Ti7NiSi8 in Cm | PBE | shortest distance from Si to its first shell of neighbours 2.385 Å | longest distance from Si to its first shell of neighbours 2.971 Å
ordered Zr0.5Ti0.5Si in P21/m | PBEsol | shortest distance from Si to its first shell of neighbours 2.413 Å | longest distance from Si to its first shell of neighbours 2.839 Å
ordered Si0.5Ge2.5N4 in Pm | PBE | shortest distance from Si to its first shell of neighbours 1.752 Å | longest distance from Si to its first shell of neighbours 1.800 Å
Ge3Si in C2/m | PBEsol | shortest distance from Si to its first shell of neighbours 2.387 Å | longest distance from Si to its first shell of neighbours 2.429 Å
ordered Sn0.25Ge0.5Si0.25O2 in P2/m | PBEsol | shortest distance from Si to its first shell of neighbours 1.783 Å | longest distance from Si to its first shell of neighbours 1.853 Å
ordered TiGe0.25Si1.75 in C2 | r2SCAN | shortest distance from Si to its first shell of neighbours 2.498 Å | longest distance from Si to its first shell of neighbours 3.258 Å
PtNiGeSi in P21/m | PBE | shortest distance from Si to its first shell of neighbours 2.279 Å | longest distance from Si to its first shell of neighbours 2.488 Å
HfSi2N4 in Pm | LDA | shortest distance from Si to its first shell of neighbours 1.700 Å | longest distance from Si to its first shell of neighbours 1.833 Å
PtPdSi2 in P21/m | PBEsol | shortest distance from Si to its first shell of neighbours 2.421 Å | longest distance from Si to its first shell of neighbours 2.829 Å
GeSi3C3Sn in Cm | PBEsol | shortest distance from Si to its first shell of neighbours 1.913 Å | longest distance from Si to its first shell of neighbours 1.993 Å
TiSiN2O in P21 | r2SCAN | shortest distance from Si to its first shell of neighbours 1.635 Å | longest distance from Si to its first shell of neighbours 1.734 Å
Si5C3 in Pm | r2SCAN | shortest distance from Si to its first shell of neighbours 1.843 Å | longest distance from Si to its first shell of neighbours 2.764 Å
Sn3GeSi2N8 in Pm | PBE | shortest distance from Si to its first shell of neighbours 1.742 Å | longest distance from Si to its first shell of neighbours 1.844 Å
Sn4Ge3Si5 in Cm | LDA | shortest distance from Si to its first shell of neighbours 2.300 Å | longest distance from Si to its first shell of neighbours 2.612 Å
PtCoNi2Si4 in Pm | PBEsol | shortest distance from Si to its first shell of neighbours 2.226 Å | longest distance from Si to its first shell of neighbours 2.592 Å
TiGeSi in P2 | PBE | shortest distance from Si to its first shell of neighbours 2.587 Å | longest distance from Si to its first shell of neighbours 3.297 Å
PtIr3GeSi3 in Pm | PBEsol | shortest distance from Si to its first shell of neighbours 2.393 Å | longest distance from Si to its first shell of neighbours 2.840 Å
Sc2GeSiO7 in Cm | PBE | shortest distance from Si to its first shell of neighbours 1.618 Å | longest distance from Si to its first shell of neighbours 1.665 Å
ordered Zr0.25Ti0.75WSi2 in Pm | PBE | shortest distance from Si to its first shell of neighbours 2.486 Å | longest distance from Si to its first shell of neighbours 3.043 Å
GeSiN2O in Cc | PBEsol | shortest distance from Si to its first shell of neighbours 1.632 Å | longest distance from Si to its first shell of neighbours 1.736 Å
Ti3PtSi4 in Pm | PBEsol | shortest distance from Si to its first shell of neighbours 2.426 Å | longest distance from Si to its first shell of neighbours 2.762 Å
SnZnSi2O6 in C2/c | r2SCAN | shortest distance from Si to its first shell of neighbours 1.612 Å | longest distance from Si to its first shell of neighbours 1.640 Å
Hf2Ti5IrSi8 in Pm | r2SCAN | shortest distance from Si to its first shell of neighbours 2.379 Å | longest distance from Si to its first shell of neighbours 3.051 Å
Hf6CoNi3Si6 in Cm | PBEsol | shortest distance from Si to its first shell of neighbours 2.242 Å | longest distance from Si to its first shell of neighbours 2.906 Å